Computed values

α-cristobalite SiO2 cut along the (101) plane and hydroxylated to 4.9 Q³ Si–OH groups per nm², etch step (*O)3Si(CH3) + Cl(g) → (*O)3Si(CH2•) + HCl(g) (Cl• taking H), 1.63 nm² cell | HSE06-D3(BJ)//r²SCAN+rVV10 with a CCSD(T) cluster correction (remark: not checked against measurements; the product is barely a minimum) | E_des of the gaseous product 0.23 eV